Calculated properties

With r2SCAN+rVV10, we obtain for monoclinic SnLa₆Te₅ [C2/m, no. 12] (remark: metallic, and in good metals electrons carry most of the heat) a bulk over shear modulus of 1.99, a longitudinal sound speed of 3.87 km/s, a transverse sound speed of 2.13 km/s, a mean sound speed of 2.37 km/s, a Debye temperature of 217 K and a minimum lattice thermal conductivity of 0.43 W/(m K).
With r2SCAN+rVV10, we obtain for monoclinic Bi₅Au₄Mg [C2/m, no. 12] a mean Bader basin volume (Mg) of 6.3 Å³, a mean Bader basin volume (Au) of 26.7 Å³ and a mean Bader basin volume (Bi) of 30.2 Å³.
With DFT-r2SCAN, we obtain for LaMg5Ga2 [Immm] an interband ε2 (3 eV) of 12 and an interband ε2 (5 eV) of 3.0.
Calculations on Sr2V2O7 [P-1] with DFT-r2SCAN yield a distance to the next valence band of 0.09 eV.
Calculations on orthorhombic CoTa₂As [Amm2, no. 38] with DFT-r2SCAN yield a states at the Fermi level per eV per atom of its element (Ta 5d) of 0.55, a states at the Fermi level per eV per atom of its element (Co 3d) of 0.75, a states at the Fermi level per eV per atom of its element (As 4s) of 0.009 and a states at the Fermi level per eV per atom of its element (As 4p) of 0.092.
Calculations on orthorhombic Zr₄BaN₆ [Cmcm, no. 63] with DFT-r2SCAN yield a mean Bader charge (Ba) of 1.40 e, a mean Bader charge (Zr) of 2.31 e and a mean Bader charge (N) of -1.77 e.
With r2SCAN+rVV10, we obtain for monoclinic ScTl₃Sb₂S₆ [C2/m, no. 12] a quadrupole coupling size (Sb) of 5.88 MHz and a highest NQR line (Sb) of 1.72 MHz.
With r2SCAN+rVV10, we obtain for trigonal PuNdSbI₂ [P3m1, no. 156] a nearest neighbours (Nd–Sb) of 3.12 Å, a nearest neighbours (Pu–Sb) of 3.12 Å, a nearest neighbours (Pu–I) of 3.21 Å and a nearest neighbours (Nd–I) of 3.23 Å.
Calculations on cubic GaRuNiZr [F4̄3m, no. 216] with DFT-r2SCAN yield a reflectance (450 nm) of 51 %, a reflectance (550 nm) of 47 %, a reflectance (633 nm) of 48 % and a reflectance (650 nm) of 49 %.
With r2SCAN+rVV10, we obtain for orthorhombic Ce₂CsS₄ [Pnma, no. 62] a mean Bader charge (Cs) of 0.79 e, a mean Bader charge (Ce) of 1.97 e and a mean Bader charge (S) of -1.18 e.
Calculations on orthorhombic Ga₆Hf₅ [Cmmm, no. 65] with DFT-r2SCAN yield a plasma frequency of 3.59 eV, a rms Fermi velocity of 4.43 ×10⁵ m/s, a resistivity times mean free path of 18.1 ×10⁻¹⁶ Ω m², a lowest plasma frequency of 2.75 eV, a highest plasma frequency of 4.69 eV and a resistivity times mean free path along best axis of 10.5 ×10⁻¹⁶ Ω m².
Calculations on orthorhombic SnRh₅Zr₂ [Pbam, no. 55] with DFT-r2SCAN (remark: metallic, and in good metals electrons carry most of the heat) yield a bulk over shear modulus of 2.17, a longitudinal sound speed of 5.61 km/s, a transverse sound speed of 3.00 km/s, a mean sound speed of 3.35 km/s, a Debye temperature of 396 K and a minimum lattice thermal conductivity of 1.0 W/(m K).